First-principles data

Compound, Space group, System, Theory, Remark, Result
CaGaO(BO3), Ccc2, O_i defect, r2SCAN with HSE06 band edges, -, N_unpaired (q = +1) 1; N_unpaired (q = 0) 0.00; N_unpaired (q = -1) 1; N_unpaired (q = -2) 0.00
ScF3, Pm-3m, Mg on Sc's site, r2SCAN with HSE06 band edges, further charges may be stable, N_unpaired (q = 0) 1; N_unpaired (q = -1) 0.00